Calculated properties

Crystal & Symmetry & Case & Method & Remark & Result \\
\hline
a shorted capacitor of polar (Pca21) Hf0.5Zr0.5O2 (001) between Ru(0001) electrodes & - & 8 cation planes thick, ordered alloy, hcp Ru strained to fit the film, abrupt single-domain model, polarization counted from cubic fluorite & PBEsol on r²SCAN+rVV10 geometries & the same calculation in r2SCAN+rVV10 missed its lab check; the electrode is strained by up to 5.9%; includes any change in the interface's bonding & electron barrier change ΔΦ$_n$ upon polarization switching (away from the electrode minus toward it) -0.45 eV \\
monoclinic hafnium dioxide & P2$_1$/c & hafnium-site rhodium (Rh$_{Hf}$), charge +2, spin 3/2, about C1 symmetry, nucleus: O with 3 Hf at 2.05 to 2.12 Å, 5.18 Å from the atom with the most spin & PBEsol on HSE06 geometries & a lower, rearranged state exists; the sign means little, as η is near 1 & e²qQ/h for ¹⁷O -0.82 MHz \\
amorphous indium gallium zinc oxide with an atomic ratio of In:Ga:Zn = 10:1:1 & - & Ga atom (neighbours O at 1.87, 1.91 and 1.93 Å; H at 1.55 Å; nearest metal In at 3.04 Å; 1.55 Å from the defect) at an O vacancy holding one H (charge -1; as H on metal; the missing O was bonded to 2 In and 1 Ga; nearest metals In at 1.6 Å, In at 2.1 Å, Ga at 2.4 Å, Zn at 3.6 Å and In at 3.9 Å) & LAK on r²SCAN geometries & such values missed their lab check; a learned potential made the glass; it may ionize in a larger cell; metals trap two of the electrons, and in HSE06 such forms are almost never as stable as charge +1 & gallium-71 quadrupolar coupling C_Q 41.2 MHz; quadrupolar asymmetry parameter η$_Q$ 0.55 \\
zinc blende silicon carbide & - & aluminum-aluminum pair (Al$_{Si}$–Al$_{Si}$), 3C polytype, charge -1, spin 1/2, about C2v symmetry, nucleus: C with 3 Si at 1.85 to 1.87 Å and 1 Al at 2.01 Å, 3.13 Å from the atom with the most spin, mean of 2 alike & DD-PBE0 on HSE06 geometries & - & isotropic ¹³C hyperfine coupling constant 16.9 MHz; dipolar ¹³C hyperfine coupling constant T (A∥ = a$_{iso}$ + 2T) 12.1 MHz; ∫(ρ↑ − ρ↓) dV over the atom's Voronoi cell 0.117 electrons \\
N at the Σ5 (001) twist grain boundary in fcc Rh & - & 1.38 solute atoms per nm² & GGA-PBEsol & the same calculation in r2SCAN missed its lab check & strongest-binding-site segregation energy, relative to the most stable site in bulk Rh (negative if bound) -0.96 eV \\
solid C2F6Te2 (SMILES FC(F)(F)[Te][Te]C(F)(F)F) & - & 4 formula units per primitive cell of the P21/c molecular crystal & PBE0-D4//rev-vdW-DF2 & the same calculation in rev-vdW-DF2 missed its lab check on differences between like compounds & sublimation energy at 0 K without ZPE 70.3 kJ/mol; ΔH$_{subl}$ at T = 298 K 65.8 kJ/mol; D4 dispersion contribution to the static sublimation energy 71.4 kJ/mol \\
amorphous phase of Ga$_2$O$_3$ & - & reaction Ga-O + H2S → Ga-SH + H-O of one molecule with one Ga-O bond, attack at the Ga of one GaO5 unit, 1.85 Å bond taken as typical, leaving O shared by 2 Ga with a bridging angle of 126° & transition-state theory on r²SCAN+rVV10 & not checked against measurements; a learned potential made the glass; other bonds change too; the search is unsure in glasses with a metal; rough, as the saddle's unstable mode wasn't resolved; the attacked bond doesn't fully break; no tunnelling or back reaction & decadic logarithm of the rate coefficient in s⁻¹ for a molecule in the site neighbouring the bond at 400 °C 9.6; reaction rate per bond at 400 °C in equilibrium with a gas reservoir at 1 bar (log10 of the value in s⁻¹) -11.2; decadic logarithm of the rate coefficient in s⁻¹ for a molecule in the site neighbouring the bond at 900 °C 11.0; reaction rate per bond at 900 °C in equilibrium with a gas reservoir at 1 bar (log10 of the value in s⁻¹) -4.7 \\
clean Ti(0001) & - & O atom (in C5HF4O2; bonded to C, and to 3 Ti of the surface; one of 2 alike) of reacted hexafluoroacetylacetone (enol) (split into C5HF4O2 (on Ti), 2 × F (on Ti) and H (on Ti)), adsorbed at a surface density of 0.84 × 10¹⁴ per cm² & r²SCAN ΔSCF on r²SCAN+rVV10 geometries & its lab check passed, but had no case like this; other products may be lower & binding energy of the O 1s photoemission line (zero at the Fermi level, calibrated using one measured line) 532.70 eV \\
OH-terminated a-SiO$_2$, 4.1 OH/nm² & - & etch step (*O)2SiF2 + HF(g) + NH3(g) → (*O)SiF3 + *OH + NH3(g) (HF breaking the Si-O back bond, with NH3 as the proton's relay; once the site has reacted with 1 HF), Si site, starting bonds (Å): F 1.57, F 1.57, O 1.61, O 1.61, cell 1.45 nm² & ωB97M-V//r²SCAN+rVV10 with a CCSD(T) cluster correction & r2SCAN+rVV10 missed its lab check on barriers; a better way to the gas may need less; one patch of a glass that a learned potential made; one site of one small amorphous model; the surface is metastable, as it has a lower form & overall activation energy with desorption included, taken as the largest climb from any state to a later one 1.06 eV \\
antipolar orthorhombic (Pbca) Hf0.5Zr0.5O2 with La on 6.25% of the cation sites and H on 3.12% of the anion sites & - & stress-free, one quasi-random Hf15Zr15La2O62H2 cell & r²SCAN+rVV10 & not checked against measurements & energy referenced to the polar Pca21 structure -9.7 meV per formula unit \\
MoO$_2$I$_2$* → MoO$_2$I* + I* on Mo(321) precovered with 10.8 O/nm² & - & slab area 1.11 × 10⁻¹⁴ cm² per cell & harmonic transition-state theory on r²SCAN+rVV10//rev-vdW-DF2 & the same calculation in rev-vdW-DF2 missed its lab check on clean surfaces' barriers; the layer rearranges into a higher form than its reference, and a lower one may exist; it may split as it lands; may be too fast, as any rise to the separated fragments isn't counted & decadic logarithm of the forward rate coefficient in s⁻¹ at 200 °C 7.5; decadic logarithm of the forward rate coefficient in s⁻¹ at 300 °C 8.4; decadic logarithm of the forward rate coefficient in s⁻¹ at 400 °C 9.0 \\
Ge(110), with one H on each top Ge atom & - & etch step (*Ge)(*GeH)2GeH + Br2(g) → (*Ge)(*GeH)GeHBr + *GeHBr (Br2 breaking the Ge-Ge chain bond), 1.36 nm² cell & rev-vdW-DF2//r²SCAN+rVV10 & not checked against measurements & E(product) − E(separated reactants) -1.01 eV; reaction energy at the most favourable site found (product relative to separated reactants) -1.37 eV \\
amorphous indium gallium zinc oxide with an atomic ratio of In:Ga:Zn = 1:4:1 & - & Zn atom (bonded to 4 O; 3.74 Å from the defect) at an O vacancy with one H 3.1 Å away (charge -1; as H on metal; the missing O was bonded to 3 Ga; the metals nearest to the vacant site are Ga at 1.6 Å, Ga at 2.3 Å, Ga at 2.6 Å, Ga at 3.0 Å and Zn at 3.2 Å) & r²SCAN & not checked against measurements; a learned potential made the glass; it may ionize in a larger cell; metals trap two of the electrons, and in HSE06 such forms are almost never as stable as charge +1; includes a lasting rearrangement of the glass; without the cell's charged background, about 0.2 eV higher per unit of positive charge; with the core hole its sign may differ & initial-state Zn 1s core-level binding energy shift relative to the Zn average in the defect-free film -0.28 eV; Zn 1s BE shift (initial state only, same atom, defective minus pristine) -0.14 eV \\
intermediate in the aqueous cleavage of the Zr-O bond of Zr(OH)3-OZr(OH)3 (a cluster model of ZrO2) by NH2OH (by its O) & - & 3 further explicit waters, etchant at 1 mol/L, a path on which the metal first binds the new group; at this point: with the bond whole and a new group other than water on the metal & B3LYP-D4/C-PCM & - & distance between the central Zr and the leaving O 2.166 Å \\
Si-site In near the a-SiO$_2$/a-InGaZnO$_4$ interface & - & 2.1 Å into the amorphous SiO2 from interface 1, at a site bonded to 4 O, Fermi level at the VBM of amorphous InGaZnO4, against tetragonal In and Si & HISS & one site in one model; includes a wider rearrangement of the stack; a hybrid's energy for a metal is a doubtful reference; not checked against measurements & formation energy, charge state -1 9.45 eV \\
the aqueous cleavage of the Si-O bond of SiF3-OGa(OH)2(H2O) (a cluster model of a silicate of Ga) by acid hydrolysis with H3O⁺ & - & 3 further explicit waters, etchant at 1 mol/L, associative path & ωB97M-V/C-PCM//B3LYP-D4 & this method missed its lab check; in ωB97M-V/SMD it lies below a neighboring minimum, so is no barrier from that side; includes the metal's uptake of water; the metal may hold too few waters; forms with a further bridge, which can be much lower, were left out & ΔG of TS2 vs. separated reactants (H transfer, 25 °C) -0.9 kJ/mol \\
interstitial O at the coincidence interface of Al3Sc(111) with O-terminated α-quartz SiO2(0001) & - & A = 0.87 nm² per solute, coincidence lattice of 3:4 surface meshes, azimuthal rotation 30°, SiO$_2$ strained by 1.7% and 1.7% & r²SCAN & not checked against measurements; an idealized interface, with no sites tried inside the SiO2; the partner has distorted; the fracture surfaces are metastable; may depend strongly on the coverage; a lower structure may exist; the conductor would break within itself first; the bare oxygen-rich face may have a lower form & bulk-to-free-surface segregation energy of an interstitial solute, bulk Al$_3$Sc to Al$_3$Sc fracture surface (negative ⇒ segregation favoured) -1.94 eV \\
Cu & Fm-3m & dissolved Cd & RPBE on r²SCAN geometries & the same calculation in r2SCAN missed its lab check on differences between solutes & equilibrium activation enthalpy of vacancy-assisted diffusion, with its most stable site as the zero of energy 1.42 eV \\
paratellurite (tellurium dioxide) & - & tellurium-site cadmium (Cd$_{Te}$), atoms exchanged with reservoirs of the pure elements & rev-vdW-DF2 with HSE06 band edges & not checked against measurements & defect formation energy at mid-gap 0.23 eV; favored charge state for the Fermi level at the gap center -2 e \\
monoclinic ZrO2 & P21/c & La on Zr's site next to Ti on Zr's site, charge 0, spin 1/2, about C1 symmetry, nucleus: Ti with 6 O at 1.85 to 2.14 Å, part of the defect, 2.89 Å from the atom with the most spin & DD-PBE0 on HSE06 geometries & transition-metal guests' couplings missed their lab check; a lower, rearranged state exists & isotropic hyperfine parameter a for ⁴⁷Ti 1.61 MHz; A$_{dip}$(⁴⁷Ti) (A∥ = A$_{iso}$ + 2A_dip) -0.15 MHz \\
Ru (ruthenium metal) & P6$_3$/mmc & cleavage through a sheet of Ta on Ru sites in the (0001) plane, Ta coverage 3.95 atoms nm⁻² or 1 per 4 primitive 1×1 cells, no net cell charge, cleavage through a 2.13 Å interlayer gap & r²SCAN & not checked against measurements & change in unrelaxed cleavage energy per Ta atom with respect to the pristine crystal -0.03 eV; ideal cleavage strength (rigid separation) 39.1 GPa; relative shift of the maximum traction from the pure-crystal value -1.4 % \\
CH$_2$NH$_2$* → CH$_2$* + NH$_2$* on Si-terminated Mo$_5$Si$_3$(110) & - & - & rev-vdW-DF2 & - & breaking C-N bond distance at the TS 2.30 Å; ν$_{imag}$ of the transition state (magnitude, slab frozen) 251 cm-1; total net Bader charge of the adsorbed species in the TS geometry -1.04 e; ZPVE correction to the forward barrier height -0.18 eV \\
Ru substituting for Al at the (112)[1-10] symmetric tilt grain boundary in θ-CuAl2 & - & 1.21 solute atoms per nm² & PBEsol + Landauer transport & the same calculation in r2SCAN missed its lab check on pure metals' clean boundaries; may include another fault beside the boundary; a lower structure may exist; a lower, rearranged form isn't counted; may not be converged & solute contribution to the specific grain boundary resistance 0.181 fΩ m²; specific resistance 0.697 fΩ m²; mean electron reflection probability 41.8 %; Landauer conductance per unit cross-sectional area 0.5988 ×10¹⁵ S/m² \\
TiSi$_2$ (titanium disilicide) & Fddd & free-standing 0.87 nm thick (111) film, cell setting a shortest and c longest, 14 layers thick, Si termination top and bottom with the cut 0.28 Å above the next Si layer, ordered adsorbed H at 4.4 nm⁻² on the top side only, 300 K, current flowing along [1$\bar{1}$0] & r²SCAN & not checked against measurements; for the clean film: partly reconstructed from the ideal cut & fraction of the adsorbate-free film's ballistic conductance along the same lattice direction 0.725 \\